| Formula | Case | Method | Remark | Result |
|---|---|---|---|---|
| initially bare bixbyite In2O3(111), after adsorbing 0.6 HF per nm² | 1.78 nm² cell | RPBE//r2SCAN+rVV10 | - | shift of the vacuum level from the unmodified surface, relative to the potential deep in the slab -0.11 eV |
| pair of neutral Fe and Ni atoms in vacuum | lowest-energy electronic solution found, head-on encounter, energy as E_CM | scalar-relativistic MP2 | not checked against measurements; less sure, as one determinant describes the pair poorly | classical turning point at 1000 eV 0.521 Å |
| H-containing amorphous SiOCN (11 at.% H, simulated as Si40O40N18C10H14) | one Xe atom, diffusion bottleneck of a single cell, in an Si7N2O5 ring, centered 1.79 Å from the closest atom of the guest-free glass, closest contact d(Xe–O) = 2.66 Å | transition-state theory on r2SCAN+rVV10 | not checked against measurements; the glass is a bond-switching model; may hold only below about 10^4 Pa; uncertain by an order of magnitude or more; a real film may be far more permeable | cell-specific log10 permeability (mol/(m s Pa), dilute gas, T = 25 °C) -94.6 |
| thermal ALD of PtSi on Si-terminated PtSi(011) (axes b < a < c) from Pt(acac)2, then Si2Cl6, then H2 | doses: 10 Pa for 2 s then 100 Pa for 10 s then 100 Pa for 10 s, with 5 s purges, acac: acetylacetonate | a mean-field microkinetic model on optB88-vdW//rev-vdW-DF2 (worse than guessing on published processes) | this model missed its lab check; the model has no sink for the precursor's carbon, so any that stays limits growth; saturation is unsure, as dense layers rebuild the surface; no growth of PtSi, with solid SiO2 favoured; that may be false, as this functional puts deposition too far uphill | net number of Pt atoms deposited per unit area per cycle at 100 °C 0.00 atoms/nm²; net number of Si atoms deposited per unit area per cycle at 100 °C 0.00 atoms/nm²; net number of Pt atoms deposited per unit area per cycle at 300 °C 0.00 atoms/nm²; net number of Si atoms deposited per unit area per cycle at 300 °C 0.00 atoms/nm² |